First-principles data

mBEEF predicts that the La6CSb2(111) surface in Fm-3m, #225 (film 17.3 angstroms in thickness) has a work function Φ of 2.76 eV.
MS1 gives the In5NP3As(010) surface in Cm, #8 (film 6.1 angstroms in thickness) (remark: doubtful: it includes the strain energy of another functional's geometry) a surface energy γ of 0.65 J/m2.
LDA gives the (0001) surface of Rh2In3 in P-3m1 (5.5 Å film) a D(E) averaged from about 0.2 eV below to about 0.2 eV above E_F of 0.490 states/eV per atom.
PBEsol predicts that La3Pd2CuIn3 in P-62m, #189 has an elastic stiffness c33 of 108.1 GPa, an elastic stiffness c44 of 46.80 GPa, a Poisson's ratio (Voigt–Reuss–Hill average) of 0.339, a longitudinal sound speed in the polycrystalline material of 3.773 km s⁻¹, a transverse sound velocity v_t of the polycrystalline aggregate of 1.864 km s⁻¹ and a Debye temperature from elastic constants of 219.0 K.
PBEsol predicts that a Ca-on-Cu substitution in Cu2Al3 in P-3m1, #164 (1 out of 12) (remark: doubtful) has an energy of substitution of 1.33 eV.
r2SCAN predicts that the Li2PtF6(100) surface in P42/mnm, #136 (film 4.6 angstroms in thickness) has a computed band gap E_g of 1.56 eV.
HSE06 predicts that the (0001) surface of Sc4IrCo2 in R-3m (14.2 Å film) has a D(E) averaged from about 0.2 eV below to about 0.2 eV above E_F of 0.539 states/eV per atom.
HSE06 gives a Fe-on-Ir substitution in LaIr2CoAl4 in R-3m, #166 (1 out of 8) an energy of substitution of 3.47 eV.
HSE06 predicts that the LuTeH(11-20) surface in P-6m2, #187 (film 9.6 angstroms in thickness) has an electron affinity (EA) of 3.12 eV.
PBEsol gives Co5B2Si in Fmmm, #69 (remark: doubtful: it relaxed to a cell whose proportions differ from the given one's by over 8%) a D(E) averaged from about 0.4 eV below to about 0.4 eV above E_F of 0.985 states/eV per atom, a spin polarisation of the electronic states near the Fermi level of -23.97 % and a maximum local spin moment of 0.603 Bohr magnetons.
HSE06 gives InPd4Bi3 in Imm2, #44 a computed band gap E_g of 0.00 eV.
r2SCAN+D3(BJ) predicts that a neutral vacancy on the Al sublattice (13-fold site) in RhZn2Al6 in P31m, #157 (supercell size: 27 atoms, reference: pure elements) has a formation energy of 0.69 eV.
TM gives CrAuF6 in R-3, #148 a maximum local spin moment of 2.334 Bohr magnetons.
r2SCAN gives the Ga2AlN2P(100) surface in Imm2, #44 (film 6.8 angstroms in thickness) a surface energy γ of 1.07 J/m2.
PBEsol predicts that an Ag-on-Cu substitution in Pt5Cu2Ga in Pbam, #55 (1 out of 8) has a D(E) averaged from about 0.4 eV below to about 0.4 eV above E_F of 0.632 states/eV per atom.
LDA predicts that ScNbGe in P4/nmm, #129 has a D(E) averaged from about 0.2 eV below to about 0.2 eV above E_F of 1.048 states/eV per atom.